First-principles data

When an O atom (bonded to 2 In and 2 Zn at 1.99 to 2.50 Å) in amorphous InGaZnO4 (cooled at 270 K/ps) (defect-free, quenched sample 2) is calculated with HSE06 on r2SCAN geometries (remark: such values missed their lab check; a learned potential made the glass; the sign means little, as η is near 1), the quadrupole coupling C_Q of ¹⁷O is 3.60 MHz.